Calculations on a neutral V_As center (site 2 of 2) in Ga2Al2As3Sb in Cmm2, No. 35 (32-atom simulation cell, with respect to the elemental phases) with MACE-MPA-0 (machine-learned potential) yield a formation enthalpy of 2.75 eV.

With HSE06 hybrid DFT, we obtain for a neutral V_Sc center (site 1 of 3) in Sc4TeSe3 in Pmmm, No. 47 (32-atom simulation cell, with respect to the elemental phases) (remark: doubtful: it includes the strain energy of another functional's geometry) a formation enthalpy of -0.30 eV.

Calculations on a neutral Sn-on-Si antisite (site 2 of 4) in SnSiGe2 in Cm (32-atom cell, from the pure elements) with HSE06 hybrid DFT yield a formation enthalpy of 0.10 eV.

Calculations on a neutral V_Pd center in Pd4Cu5 in Immm, No. 71 (27-atom supercell, Cu-rich conditions) with rev-vdW-DF2 (remark: doubtful: it includes the strain energy of another functional's geometry) yield a formation enthalpy of 1.13 eV.

With mBEEF, we obtain for a neutral S_i center in Sc8C3NS3 in R-3m, No. 166 (30-atom simulation cell, with respect to the elemental phases) (remark: doubtful: it includes the strain energy of another functional's geometry) a formation enthalpy of -4.24 eV.

Calculations on a neutral Ba_As center in Ba2As in Fm-3m, No. 225 (24-atom supercell, As-rich conditions) with DFT (PBEsol) yield a formation enthalpy of 6.29 eV.

With DFT (PBEsol), we obtain for a neutral V_In center (site 1 of 3) in YSc3In3N7 in Cm, No. 8 (42-atom simulation cell, with respect to the elemental phases) (remark: doubtful) a formation enthalpy of 4.99 eV.

Calculations on a neutral V_Pt center (4-fold site) in SrPt4ZnSb in P-1, No. 2 (42-atom simulation cell, with respect to the elemental phases) with r2SCAN meta-GGA yield a formation enthalpy of 0.49 eV.

With DFT (PBEsol), we obtain for a neutral C vacancy in Mn4AlSnC2 in P-6m2 (32-atom cell, from the pure elements) (remark: not the ground state) a formation enthalpy of 1.48 eV.

With DFT (PBEsol), we obtain for a neutral V_C center in Si4C in C2, No. 5 (40-atom supercell, Si-rich conditions) (remark: doubtful: the cell isn't fully relaxed) a formation enthalpy of 2.15 eV.

Calculations on a neutral As_P center (site 1 of 2) in TaNbAsP in P1, No. 1 (24-atom simulation cell, with respect to the elemental phases) with r2SCAN meta-GGA yield a formation enthalpy of 0.72 eV.

Calculations on a neutral F interstitial in In3Ga4P5As2 in Cm (42-atom cell, from the pure elements) with r2SCAN meta-GGA yield a formation enthalpy of -1.49 eV.

Calculations on a neutral O vacancy (next to 2 Al and 1 Sn) in Al2SnO5 in Cmcm (48-atom cell, from the pure elements) with HSE06 hybrid DFT yield a formation enthalpy of 3.80 eV.

Calculations on a neutral V_Y center (site 1 of 2) in NaY2AgSe4 in P2/m, No. 10 (32-atom simulation cell, with respect to the elemental phases) with MACE-MPA-0+D3(BJ) (machine-learned potential) yield a formation enthalpy of 6.22 eV.

With optB88-vdW, we obtain for a neutral Hf_Pt center in Hf6PtSn in Pm-3, No. 200 (32-atom simulation cell, with respect to the elemental phases) (remark: doubtful: it includes the strain energy of another functional's geometry) a formation enthalpy of 3.38 eV.

With r2SCAN+D3(BJ)-ATM, we obtain for a neutral V_N center in Sc8C3N in R-3m, No. 166 (48-atom simulation cell, with respect to the elemental phases) a formation enthalpy of 4.70 eV.

With BEEF-vdW, we obtain for a neutral V_Zn center in ZnGa2S2Te2 in P1, No. 1 (35-atom simulation cell, with respect to the elemental phases) (remark: doubtful: it includes the strain energy of another functional's geometry) a formation enthalpy of 1.83 eV.

Calculations on a neutral Ag interstitial in KAgZrF6 in P312 (27-atom cell, from the pure elements) with DFT-LDA yield a formation enthalpy of 1.89 eV.

Calculations on a neutral V_O center (site 3 of 3) in La2HfO5 in C2/c, No. 15 (48-atom simulation cell, with respect to the elemental phases) with SevenNet-l3i5 (machine-learned potential) yield a formation enthalpy of 6.36 eV.

Calculations on a neutral V_Pd center (site 2 of 2) in HfFePd6 in P63/mmc, No. 194 (32-atom simulation cell, with respect to the elemental phases) with DFT (PBEsol) yield a formation enthalpy of 2.00 eV.

Calculations on a neutral V_W center (next to 4 Mo and 4 W) in NbW3Mo2 in P4/mmm, No. 123 (24-atom simulation cell, with respect to the elemental phases) with DFT-LDA (remark: doubtful: it includes the strain energy of another functional's geometry) yield a formation enthalpy of 4.43 eV.

Calculations on a neutral V_Ba center in BaPdSb2 in P21/m, No. 11 (32-atom simulation cell, with respect to the elemental phases) with DFT (PBEsol) yield a formation enthalpy of 3.73 eV.

Calculations on a neutral V_In center (site 2 of 3) in ScCu4In3O8 in P2/m, No. 10 (32-atom simulation cell, with respect to the elemental phases) with r2SCAN+D3(BJ)-ATM (remark: doubtful: it includes the strain energy of another functional's geometry) yield a formation enthalpy of 6.60 eV.

With optB88-vdW, we obtain for a neutral P-on-N antisite (site 1 of 3) in In6N3PAs2 in Cm (36-atom cell, from the pure elements) (remark: doubtful: it includes the strain energy of another functional's geometry) a formation enthalpy of 0.16 eV.